DFT-r2SCAN predicts that NiPt2Se4 (space group Fd-3m) has a reflectivity at 450 nm of 27 %, a reflectivity at 550 nm of 58 %, a reflectivity at 633 nm of 62 % and a reflectivity at 650 nm of 61 %.
r²SCAN+rVV10 predicts that triclinic C14H6CrO6S (space group P-1, No. 2) has an effective mass of holes at 10° to the a-axis of 7.9 m₀, a hole effective mass along a direction 23° from [01−1] of 15 m₀ and a hole effective mass along a direction 15° from [011] of 46 m₀.
DFT-r2SCAN predicts that VAgZn2 (space group P4/mmm) has a theoretical band-gap energy of 0.0 eV.
DFT-r2SCAN predicts that orthorhombic RhPtSn2 (space group Pmc21, No. 26) has a formation energy from the elements of -0.5 eV atom⁻¹.
DFT-r2SCAN gives monoclinic Sc2Cr4In3C3 (space group C2/c, No. 15) a ρλ along the worst axis of 104 ×10⁻¹⁶ Ω m².
r²SCAN+rVV10 gives monoclinic C8H9F8N4NiP (space group C2/c, No. 15) a formation energy from the elements of -0.9 eV atom⁻¹.
r²SCAN+U predicts that Fe15O16 (space group P1) has an elastic tensor component C44 of 59.6 GPa, an elastic tensor component C55 of 58.3 GPa, an elastic tensor component C66 of 47.7 GPa, an elastic tensor component C14 of -4.3 GPa, an elastic tensor component C15 of -2.0 GPa and an elastic tensor component C16 of -7.2 GPa.
r²SCAN+rVV10 predicts that monoclinic MgMo6Te6 (space group C2/m, No. 12) has an average Bader charge of Mg of 1.62 e, an average Bader charge of Mo of 0.45 e and an average Bader charge of Te of -0.72 e.
DFT-r2SCAN predicts that tetragonal LaAgTa2O7 (space group I-4m2, No. 119) has an electric field gradient (EFG) V_zz at tantalum nuclei of -10.5 ×10²¹ V/m², a η_Q(Ta) of 0.06, a size of the Ta NMR quadrupolar coupling C_Q of 807 MHz and a highest nuclear quadrupole resonance frequency of tantalum of 173 MHz.
DFT-r2SCAN predicts that orthorhombic LaRu2GeC (space group Cmcm, No. 63) has an imaginary part of the interband dielectric function at 3 eV of 16 and an imaginary part of the interband dielectric function at 5 eV of 7.9.
r²SCAN+rVV10 predicts that triclinic C18H14Cl4N2O6 (space group P-1, No. 2) has an elastic tensor component C45 of -7.4 GPa, an elastic tensor component C46 of -10.1 GPa and an elastic tensor component C56 of 8.3 GPa.
DFT-r2SCAN predicts that orthorhombic CaLa2Mg (space group Immm, No. 71) has a mean Ca Bader volume of 18.9 Å^3, a mean La Bader volume of 41.4 Å^3 and a mean Mg Bader volume of 37.7 Å^3.
DFT-r2SCAN predicts that tetragonal VGaAl (space group I4/mmm, No. 139) has an atomic volume of 15 A^3/atom.
DFT-r2SCAN gives TlIO3 (space group R3m) a modulus of elasticity in shear of 14.6 GPa, a modulus of elasticity of 37.2 GPa, a Poisson's ratio σ of 0.27, a crystallographic density D_x of 6.79 g/cm³, a bulk modulus B of 25.9 GPa and a universal elastic anisotropy index of 0.48. Measurements on it find a density of 6.8 g/cm³ (trigonal).
DFT-r2SCAN gives orthorhombic NiPtCu (space group Imm2, No. 44) a L* of 84, a CIE a* of 0.00, a CIELAB b* of 5 and a metric chroma C*_ab of 5.
r²SCAN shifted to the HSE06 gap gives triclinic Pb2Cu7(AsO4)6 (space group P-1, No. 2) a refractive index n (λ → ∞) of 1.95, an ε_∞ of 3.79, a 589 nm refractive index of 2.00, a long-wavelength birefringence of 0.090, an optical anisotropy Δn (589 nm) of 0.108 and an Abbe no. of 21.